Simulation summary

tetragonal AuAgIn (P4/nmm, no. 129) by r2SCAN+SOC → V/N 19.2 Å3/atom
orthorhombic KTlInNbTe4 (I222, no. 23) by TASK (remark: doubtful) → electron effective mass 1.26 m_e